Calculated properties

monoclinic Sr2BiI (space group C2/c) / r2SCAN+rVV10 / shear elastic modulus 16 GPa / Young's modulus 40 GPa
tetragonal SrCa3Y2Hf8Zn3Te6 (space group I4/mmm) / GGA-PBEsol / shear elastic modulus 30 GPa / Young's modulus 78 GPa
orthorhombic WIr (space group Pmma) / r²SCAN / shear elastic modulus 177 GPa / Young's modulus 454 GPa
monoclinic Th2MoO4(AsO4)2 (space group C2/c) / r²SCAN / shear elastic modulus 28 GPa / Young's modulus 71 GPa
monoclinic Lu4Zr3O10SCl2 (space group Pm) / r2SCAN+rVV10 / shear elastic modulus 38 GPa / Young's modulus 98 GPa
triclinic Bi4Nb10TcTeO36 (space group P1) / r²SCAN / shear elastic modulus 68 GPa / Young's modulus 164 GPa
monoclinic YCu2O4 (space group C2/c) / r2SCAN+U+rVV10 / shear elastic modulus 73 GPa / Young's modulus 193 GPa
monoclinic CaAl4SiN6 (space group P2_1) / r²SCAN / shear elastic modulus 107 GPa / Young's modulus 270 GPa